First-principles data

We ran r2SCAN meta-GGA on an O atom (bonded to 2 In and 1 Zn; 1.73 Å from the defect) at interstitial H (charge -1; as a hydroxyl; nearest metals Zn at 2.6 Å, In at 2.6 Å, In at 2.7 Å, Ga at 3.0 Å and In at 3.4 Å) in a-InGaZnO$_4$ (cooling rate 270 K/ps) (remark: not checked against measurements; a learned potential made the glass; metals trap two of the electrons, and in HSE06 such forms are almost never as stable as charge +1; without the cell's charged background, about 0.2 eV higher per unit of positive charge; with the core hole its sign may differ) and found that its initial-state O 1s core-level binding energy shift relative to the O average in the defect-free film is -0.57 eV and its initial-state chemical shift of the O 1s XPS binding energy from the same atom's defect-free value is 0.31 eV.
When an isolated system of one neutral phosphorus atom and one neutral technetium atom (lowest electronic state found, relative to the separate atoms) is calculated with scalar-relativistic Hartree-Fock (remark: not checked against measurements), the interaction potential at an internuclear distance of 1.8 Å is 2.646 eV and the interaction potential at an internuclear distance of 2 Å is 0.614 eV.
We ran r2SCAN+rVV10 on the etch step (*Ge)3GeCl + Cl(g) → (*Ge)2GeCl2 + *Ge• (Cl• breaking the Ge-Ge back bond) on (111) surface of germanium with one Cl atop every top-layer Ge atom (1.25 nm² cell) (remark: this method missed its lab check on barriers; a barrierless path may exist; a lower path may exist; its electronic state is in doubt; semilocal DFT tends to lower or remove radicals' barriers; the saddle may be that of another motion) and found that its activation energy from an intermediate is 0.96 eV, its activation energy of the reverse reaction, measured from an intermediate is 0.76 eV and its max_(i<j) (E$_j$ − E$_i$) along the reaction path is 0.96 eV.
When the reaction Ge2H6(g) → GeH3* + GeH3* (dissociative adsorption) at the two atoms of one dimer (bare Si and bare Si) on H-passivated Si(001)-2×1, except at the reaction site, with a single subsurface C atom just below that site (2.36 nm² cell) is calculated with r2SCAN+rVV10, the zero-point energy correction to the activation energy from the adsorbed state is 0.01 eV, the ZPE correction to the apparent activation barrier, measured from the separated reactants is 0.02 eV, the zero-point correction to E$_{ads}$ before reaction is 0.01 eV and the change in zero-point energy from the separated reactants to the product is 0.04 eV.
When the band of the symmetric C-H stretch of CH3 bonded to N (2 modes per cell) at the reacting site after the step O-H* + O-Hf(NEtMe)3* → (O)2Hf(NEtMe)2* + HNEtMe (earlier: Hf(NEtMe)4 binds at O-H and loses NEtMe as HNEtMe) on amorphous SiO2 with 4.1 OH per nm² (1.5 nm² cell) is calculated with DFT (PBEsol) (remark: not checked against measurements; one small patch, and a learned potential made the glass; the product may have lower forms; rough, from few k-points), the IR intensity per cell summed over both in-plane directions is 82 km/mol.
When an In atom (bonded to 5 O; 3.64 Å from the defect) at an O vacancy holding two H (charge +2; as one H on metal and a hydroxyl; the missing O was bonded to 3 In and 1 Ga; nearest metals Ga at 1.8 Å, In at 2.3 Å, In at 2.3 Å, In at 2.3 Å and In at 3.5 Å) in amorphous In-Ga-Zn oxide (In:Ga:Zn = 5:1:3) is calculated with LAK on r2SCAN geometries (remark: such values missed their lab check, which had only other elements; a learned potential made the glass), the quadrupole coupling constant C_Q of ¹¹⁵In is 143 MHz.
We ran rev-vdW-DF2//r2SCAN+rVV10 on the reaction OH(surface) + 1/2 F2(g) → F(surface) + 1/2 O2(g) + 1/2 H2(g) on hydroxylated monoclinic ZrO$_2$(-111), with 4.5 bridging OH per nm², after replacing 1.5 OH per nm² by F (1.33 nm² cell) (remark: not checked against measurements) and found that its coverage-averaged reaction energy, 0 → this coverage is -0.81 eV.
We ran PBEsol on r2SCAN+rVV10 geometries on germanium-alloyed rutile TiO$_2$ containing 1 Ge in place of Ti per 8 formula units ((001) film at -2% biaxial strain, space group C2/m, the ideal rutile cell's axes a ≤ b) (remark: not checked against measurements) and found that its average titanium Born charge along a is 6.32 e, its average Z*$_{bb}$(Ti) is 6.32 e, its average Born effective charge of Ti along the c axis is 7.32 e, its average germanium Born charge along a is 4.91 e, its average Z*$_{bb}$(Ge) is 4.91 e and its average Born effective charge of Ge along the c axis is 5.36 e.
We ran PBE0-D3(BJ)//ωB97X-D3(BJ) on the Ti(SiH$_3$)$_3$⁻ + SiH$_3$ channel of dissociative attachment to Ti(SiH$_3$)$_4$ in the gas phase (remark: not checked against measurements) and found that its 0 K thermochemical threshold energy is -0.98 eV.
When the etch step (*Si)Si(OH)3 + H2O(g) + NH3(g) → *SiH + NH3(g) + Si(OH)4(g) (H2O breaking the last Si-Si back bond, with NH3 as the proton's relay; once the site has reacted with 2 H2O) on Si(111), with one H on each top Si atom (1.15 nm² cell) is calculated with rev-vdW-DF2//r2SCAN+rVV10 (remark: not checked against measurements; may include the relief of strain in an etched pit), the energy of the separated products relative to the separated reactants is -1.20 eV, the relative energy of the adsorbed product state (separated reactants = 0) is -1.78 eV and the E$_{des}$ (both gaseous products together) is 0.58 eV.
We ran harmonic transition-state theory on rev-vdW-DF2 on dissociation of adsorbed SiCl$_3$CH$_2$CHCH$_2$ into SiCl$_2$CH$_2$CHCH$_2$* and Cl* on Si-terminated CoSi$_2$(111) (remark: this method missed its lab check on barriers) and found that its log10 of the forward rate constant in s⁻¹ at 200 °C is 2.4, its log10 of the forward rate constant in s⁻¹ at 300 °C is 4.1, its log10 of the forward rate constant in s⁻¹ at 400 °C is 5.4, its log10 of the reverse rate constant in s⁻¹ at 300 °C, per site at unit coverages is -4.1 and its log10 of the reactive sticking coefficient at 300 °C is -9.7.
We ran ωB97X-D3(BJ) on gaseous MoOF3 (name: trifluorooxomolybdenum) and found that its distance between Mo and O is 1.644 Å, its centre-to-ligand Mo–F distance is 1.854 Å, its smallest angle subtended at molybdenum by two bonded fluorine atoms is 96 degrees, its maximum F-Mo-F angle is 109 degrees, its smallest F–Mo–O bond angle is 108 degrees and its largest F–Mo–O bond angle is 123 degrees.